Calculations on hexagonal Sc5Pt9Si7 in P-6, no. 174 (wavelength: 633, thickness: 10) with DFT-r2SCAN yield a b* value of 2, a chroma C* of 2, a solar absorption efficiency of a flat surface of 50 %, a T_vis (daylight, 10 nm thick film) of 20 %, a width of the spectral range with hyperbolic behavior of 0.00 eV and an absolute reflectance anisotropy between polarizations at 633 nm of 2 points.